Computed values

At the PBEsol level, the (11-20) surface of In4NP3 [P3m1] (6.0 Å film) shows an E_surf of 0.60 J m-2.

At the HISS+SOC level, alpha-ThCl₄ (001) (12.8 Å film) (remark: doubtful: it includes the strain energy of another functional's geometry) shows an E_surf of 0.22 J m-2.

According to HSE06, In₂Te (001) [C2/m] (18.5 Å film) (remark: doubtful: it includes the strain energy of another functional's geometry) has an E_surf of 0.01 J m-2.

At the r2SCAN+D3(BJ)-ATM level, BaAgF₅ (001) [P1̄] (7.6 Å film) (remark: doubtful: it includes the strain energy of another functional's geometry) shows an E_surf of 0.29 J m-2.

At the r2SCAN level, Sc₅Au₄In (110) [P4/mmm] (9.5 Å film) shows an E_surf of 1.17 J m-2.

According to MEAM (force field), Pt₂Ni₃ (110) [I4/mmm] (3.8 Å film) has an E_surf of 1.91 J m-2.

According to PBEsol, Li₃NdBi₂ (112̄0) [P3̄m1] (4.7 Å film) has an E_surf of 0.61 J m-2.

At the r2SCAN level, the (100) surface of Sr2Pd2Ag [P4/mbm] (14.8 Å film) shows an E_surf of 0.76 J m-2.

At the r2SCAN+rVV10 level, Sc₆NiGa₅ (010) [Cmmm] (20.8 Å film) (remark: doubtful: it includes the strain energy of another functional's geometry) shows an E_surf of 1.42 J m-2.

At the rigid-ion Morse (force field) level, Sr₂ZrSnO₆ (010) [P2₁/c] (8.7 Å film) shows an E_surf of 1.78 J m-2.

At the HSE12s level, the (110) surface of TiVCrMn [P4mm] (8.2 Å film) (remark: doubtful: it includes the strain energy of another functional's geometry) shows an E_surf of 2.88 J m-2.

At the r2SCAN level, CaLa₄Zn₅ (110) [P4/mmm] (10.4 Å film) shows an E_surf of 0.80 J m-2.

According to N12, the (100) surface of WMo [P4/nmm] (4.4 Å film) (remark: doubtful: it includes the strain energy of another functional's geometry) has an E_surf of 3.18 J m-2.

At the MACE-MPA-0 (machine-learned potential) level, the (11-20) surface of WC-type HfS [P-6m2] (6.7 Å film) shows an E_surf of 1.23 J m-2.

At the PBEsol level, Ti₂C (101̄0) [P3̄m1] (10.5 Å film) shows an E_surf of 2.76 J m-2.

At the PET-MAD-S 1.6 (machine-learned potential) level, Y₂GeAs (001) [Cmcm] (7.9 Å film) shows an E_surf of 1.21 J m-2.